Calculated properties

Q: What does PET-OMat-S (machine-learned potential) give for Sc(Ti) (next to 4 Co, 4 Ru and 6 Ti) in Ti3RuCoCu in P4mm, no. 99 (1 in 12)?
A: The substitution energy is 0.20 eV.

Q: What does WC give for a film, in (10-10) orientation, of Sc3NiAl3Si2 (about 11 Å thick (on the ordered crystal's own axes), with Mg for the outermost Sc)?
A: The work function is 3.64 eV.

Task: estimate the DD-r2SCANH result for Fe(Pt) in Ba4PtO6 in R-3c, no. 167 (1 in 4).
Answer: net spin moment of the cell 4 μB and largest spin moment on one atom 3.847 μB

Q: What does HSE06 give for TaNi in P4/nmm, no. 129?
A: The elastic constant C33 is 351.4 GPa, the elastic constant C44 is 113.7 GPa, the Poisson's ratio (Hill average) is 0.315, the longitudinal speed of sound in a polycrystal is 5.068 km/s, the transverse speed of sound in a polycrystal is 2.634 km/s and the elastic Debye temperature is 362.1 K.

Q: What does HSE06 give for P substituting for Se (site 1 of 3) in K2GeSe3 in P-1 (1 in 18)?
A: The lattice constant a is 6.908 Å, the lattice constant b is 7.541 Å, the lattice constant c is 8.741 Å, the mean distance from the doped site to its nearest neighbour is 2.240 Å and the change in volume per atom is -0.207 %.

Q: What does r²SCAN give for neutral Va(In) in BaIn2Sb in P4mm, no. 99 (32-atom cell)?
A: The density of states within about 0.4 eV of the Fermi level is 0.249 states/eV per atom.

Q: What does r²SCAN give for MgSnN2 in Pna21?
A: The volume is 13.9 Å³ per atom.

Q: What does GGA-PBEsol give for Ta2Fe7NiRh2 in Pm, no. 6 (far pair)?
A: The shortest distance between the two Ni atoms is 4.652 Å.

Q: What does r²SCAN give for In(Ga) in Zr4GaSi in I422, no. 97 (1 in 4)?
A: The substitution energy is 1.16 eV.

Q: What does MS1 give for Hf2TaS4Se2 in P-3m1, no. 164?
A: The density of states within about 0.4 eV of the Fermi level is 0.282 states/eV per atom.

Task: estimate the HSE06 result for an AuCu8(101) slab in I4/mmm, no. 139 (9.9 Å film).
Answer: calculated band gap 0.00 eV

Task: estimate the r2SCAN+D3(BJ) result for an ultrathin sheet of NiTeS in P3m1, no. 156 (2 layers).
Answer: density of states within about 0.2 eV of the Fermi level 0.425 states/eV per atom

Q: What does PET-OMat-S (machine-learned potential) give for Sc2IrCo in Fm-3m, no. 225?
A: The formation energy is -0.72 eV per atom.

Task: estimate the HISS result for the (100) surface of Pt4Zn3Ga in I4/mmm (8.0 Å film) (remark: doubtful: it includes the strain energy of another functional's geometry).
Answer: surface energy 1.74 J/m²

Q: What does HSE06 give for Mg4Te3S in Amm2, no. 38 (remark: doubtful: the cell is unstable against strain in DFT)?
A: The bulk modulus is 37 GPa.

Task: estimate the PBEsol+DMFT result for a neutral Cr vacancy in Zn2Cr3GaSe8 in R-3m (28-atom cell) (remark: not the ground state).
Answer: largest lasting moment of a d shell in the paramagnet 3.262 μB and largest instantaneous moment of a d shell 3.465 μB

Task: estimate the GGA-PBEsol result for the (110) surface of NbW2Mo8 in C2/m (8.3 Å film).
Answer: surface energy 3.52 J/m²

Q: What does r2SCAN+D3(BJ) give for an ultrathin sheet of ZrTi2Se6 in C2/m, no. 12 (2 layers)?
A: The cleavage energy is 0.37 J/m².

Task: estimate the GGA-PBEsol result for Sc3CoPd2 in P4/mmm, no. 123.
Answer: density of states within about 0.4 eV of the Fermi level 0.647 states/eV per atom, spin polarisation near the Fermi level 1.99 % and largest spin moment on one atom 0.617 μB

Q: What does AM05 give for neutral Li(i) in rubidium metaarsenite in Pbcm, no. 57 (32-atom cell, from the pure elements) (remark: doubtful: it includes the strain energy of another functional's geometry)?
A: The formation energy is 0.84 eV.

Task: estimate the GGA-PBEsol result for Zr3TaSi2 in Fmm2, no. 42.
Answer: elastic Debye temperature 463.9 K

Task: estimate the r2SCANh result for a neutral Se vacancy (site 2 of 3) in Sb4SSe3Te2 in Cm (30-atom cell) (remark: doubtful: the cells may differ in a second way, such as a distortion that only some of them made, so their differences needn't come from the stated change).
Answer: calculated widest gap near the Fermi level 0.736 eV and calculated gap between filled and empty levels 0.736 eV

Q: What does HSE06 give for Ru8PtRh3 in C2, no. 5 (far pair)?
A: The density of states within about 0.4 eV of the Fermi level is 0.801 states/eV per atom.

Q: What does GGA-PBEsol give for Pb(Ga) in Zr6FeGa2 in P-62m, no. 189 (1 in 6)?
A: The substitution energy is 0.62 eV.